compound & space group & method & result \\
\hline
Ge2 Ni3 Pt3 Si1 & P-62m, hexagonal & MACE-MPA-0 (machine-learned potential) & bulk elastic modulus 176 GPa \\
MgLu2RhO6 & R-3 & r2SCAN & average volume per atom 11.5 Å³/atom \\